DFT results

WMo3 in P21/m
functional: PBEsol
cell volume per atom: 15.8 Å3/atom

GaNbO4 (gallium orthoniobate) in P1, P1 order with 62% unlike pairs
functional: optB88-vdW
remark: doubtful: it includes the strain energy of another functional's geometry
E_form: -2.56 eV/atom